Calculated properties

At the r2SCAN level, La4Pt3Cu (Pmm2) shows an electronic density of states at the Fermi level N(EF) of 0.81 per eV per atom.